[DFT-PBEsol] single Ti adatom at a triangular-microfacet step edge (B step) on the (111) face of Pd (remark: the adatom is metastable, as it's lower once it enters or rearranges the surface; the program warned about an electronic state): distance to the nearest Pd atom (at the step's foot) = 2.35 Å, Bader charge (at the step's foot) = 1.34 e, magnitude of its Hirshfeld spin moment (at the step's foot) = 0.00 μB